Within DFT-r2SCAN, TiTaC2 (Pmmn) is found to have a density of states within about 0.2 eV of the Fermi level of 0.284 states/eV per atom.
ZrWS3Te (P3m1) was studied in SCAN, where its density of states within about 0.2 eV of the Fermi level equals 0.596 states/eV per atom.